DFT results

formula & symmetry & method & result \\
\hline
α-N$_{2}$SZr$_{2}$ & - & r2SCAN & mean Bader basin volume V$_{Bader}$ of Zr 11.3 Å³; mean Bader basin volume V$_{Bader}$ of N 13.3 Å³; mean Bader basin volume V$_{Bader}$ of S 23.6 Å³ \\
In$_{3}$RhTi$_{4}$ & No. 123 & r2SCAN & mean Bader basin volume V$_{Bader}$ of Ti 12.8 Å³; mean Bader basin volume V$_{Bader}$ of Rh 20.9 Å³; mean Bader basin volume V$_{Bader}$ of In 24.0 Å³ \\
O$_{4}$RbSiY & No. 11 & r2SCAN & mean Bader basin volume V$_{Bader}$ of Rb 26.9 Å³; mean Bader basin volume V$_{Bader}$ of Y 12.8 Å³; mean Bader basin volume V$_{Bader}$ of Si 2.8 Å³; mean Bader basin volume V$_{Bader}$ of O 17.2 Å³ \\
ordered Cs$_{0.2}$Na$_{0.8}$Br & No. 12 & r2SCAN+rVV10 & mean Bader basin volume V$_{Bader}$ of Cs 38.4 Å³; mean Bader basin volume V$_{Bader}$ of Na 10.1 Å³; mean Bader basin volume V$_{Bader}$ of Br 44.6 Å³ \\
Br$_{4}$F$_{2}$In$_{2}$Np & No. 12 & r2SCAN+rVV10 & mean Bader basin volume V$_{Bader}$ of In 30.5 Å³; mean Bader basin volume V$_{Bader}$ of Np 18.5 Å³; mean Bader basin volume V$_{Bader}$ of Br 35.5 Å³; mean Bader basin volume V$_{Bader}$ of F 16.4 Å³ \\
Ca$_{6}$GaSn$_{2}$ & No. 189 & r2SCAN & mean Bader basin volume V$_{Bader}$ of Ca 17.4 Å³; mean Bader basin volume V$_{Bader}$ of Ga 57.2 Å³; mean Bader basin volume V$_{Bader}$ of Sn 60.2 Å³ \\
Al$_{5}$Au$_{3}$La$_{2}$ & No. 72 & r2SCAN & mean Bader basin volume V$_{Bader}$ of La 22.6 Å³; mean Bader basin volume V$_{Bader}$ of Au 33.1 Å³; mean Bader basin volume V$_{Bader}$ of Al 12.6 Å³ \\
MgCu4Zn3 & P4/mmm & r2SCAN & mean Bader basin volume V$_{Bader}$ of Mg 5.3 Å³; mean Bader basin volume V$_{Bader}$ of Cu 14.7 Å³; mean Bader basin volume V$_{Bader}$ of Zn 13.3 Å³ \\
LaPdTl & P-62m & r2SCAN & mean Bader basin volume V$_{Bader}$ of La 22.8 Å³; mean Bader basin volume V$_{Bader}$ of Pd 24.2 Å³; mean Bader basin volume V$_{Bader}$ of Tl 26.9 Å³ \\
Ga$_{2}$InPt & No. 63 & r2SCAN & mean Bader basin volume V$_{Bader}$ of Pt 22.6 Å³; mean Bader basin volume V$_{Bader}$ of In 18.1 Å³; mean Bader basin volume V$_{Bader}$ of Ga 15.8 Å³ \\
C$_{12}$H$_{13}$CsO$_{9}$ & No. 2 & r2SCAN+rVV10 & mean Bader basin volume V$_{Bader}$ of Cs 36.3 Å³; mean Bader basin volume V$_{Bader}$ of H 4.3 Å³; mean Bader basin volume V$_{Bader}$ of C 6.7 Å³; mean Bader basin volume V$_{Bader}$ of O 16.8 Å³ \\
F$_{2}$OZn$_{2}$ & No. 72 & r2SCAN & mean Bader basin volume V$_{Bader}$ of Zn 10.0 Å³; mean Bader basin volume V$_{Bader}$ of O 12.7 Å³; mean Bader basin volume V$_{Bader}$ of F 13.1 Å³ \\
Cs$_{2}$Pr$_{2}$Se$_{6}$Zr & No. 12 & r2SCAN+rVV10 & mean Bader basin volume V$_{Bader}$ of Cs 38.7 Å³; mean Bader basin volume V$_{Bader}$ of Pr 20.7 Å³; mean Bader basin volume V$_{Bader}$ of Zr 13.8 Å³; mean Bader basin volume V$_{Bader}$ of Se 38.8 Å³ \\
C$_{8}$H$_{10}$N$_{4}$NiO$_{6}$S$_{2}$ & No. 2 & r2SCAN+rVV10 & mean Bader basin volume V$_{Bader}$ of Ni 9.8 Å³; mean Bader basin volume V$_{Bader}$ of C 7.2 Å³; mean Bader basin volume V$_{Bader}$ of O 16.1 Å³; mean Bader basin volume V$_{Bader}$ of N 13.1 Å³; mean Bader basin volume V$_{Bader}$ of H 2.6 Å³; mean Bader basin volume V$_{Bader}$ of S 27.8 Å³ \\
Ga$_{4}$Mg$_{5}$Sn & No. 123 & r2SCAN & mean Bader basin volume V$_{Bader}$ of Mg 7.0 Å³; mean Bader basin volume V$_{Bader}$ of Ga 31.3 Å³; mean Bader basin volume V$_{Bader}$ of Sn 35.1 Å³ \\
Ba7Nb6O21 & R-3m & r2SCAN & mean Bader basin volume V$_{Bader}$ of Ba 21.6 Å³; mean Bader basin volume V$_{Bader}$ of Nb 9.5 Å³; mean Bader basin volume V$_{Bader}$ of O 13.1 Å³ \\
CoRh$_{3}$Sc$_{4}$ & No. 47 & r2SCAN & mean Bader basin volume V$_{Bader}$ of Sc 10.3 Å³; mean Bader basin volume V$_{Bader}$ of Co 19.7 Å³; mean Bader basin volume V$_{Bader}$ of Rh 23.3 Å³ \\
BIrMgNi$_{2}$ & No. 123 & r2SCAN & mean Bader basin volume V$_{Bader}$ of Mg 5.3 Å³; mean Bader basin volume V$_{Bader}$ of Ni 13.3 Å³; mean Bader basin volume V$_{Bader}$ of Ir 21.7 Å³; mean Bader basin volume V$_{Bader}$ of B 6.6 Å³ \\
B$_{12}$CaLa & No. 225 & r2SCAN & mean Bader basin volume V$_{Bader}$ of Ca 13.2 Å³; mean Bader basin volume V$_{Bader}$ of La 19.6 Å³; mean Bader basin volume V$_{Bader}$ of B 9.1 Å³ \\
Bi$_{4}$In$_{15}$Sn & No. 123 & r2SCAN+rVV10 & mean Bader basin volume V$_{Bader}$ of In 25.9 Å³; mean Bader basin volume V$_{Bader}$ of Sn 28.4 Å³; mean Bader basin volume V$_{Bader}$ of Bi 31.9 Å³ \\
Sr2AuUS5 & Cmc21 & r2SCAN & mean Bader basin volume V$_{Bader}$ of Sr 19.0 Å³; mean Bader basin volume V$_{Bader}$ of Au 23.4 Å³; mean Bader basin volume V$_{Bader}$ of U 18.6 Å³; mean Bader basin volume V$_{Bader}$ of S 27.6 Å³ \\
Ba$_{5}$LaS$_{6}$ & No. 12 & r2SCAN+rVV10 & mean Bader basin volume V$_{Bader}$ of Ba 27.7 Å³; mean Bader basin volume V$_{Bader}$ of La 22.8 Å³; mean Bader basin volume V$_{Bader}$ of S 35.1 Å³ \\
Cl$_{5}$CoRb$_{2}$ & No. 10 & r2SCAN+U+rVV10 & mean Bader basin volume V$_{Bader}$ of Rb 27.3 Å³; mean Bader basin volume V$_{Bader}$ of Co 9.3 Å³; mean Bader basin volume V$_{Bader}$ of Cl 29.5 Å³ \\
Hf$_{2}$PPt & No. 11 & r2SCAN & mean Bader basin volume V$_{Bader}$ of Hf 13.6 Å³; mean Bader basin volume V$_{Bader}$ of Pt 24.4 Å³; mean Bader basin volume V$_{Bader}$ of P 19.6 Å³ \\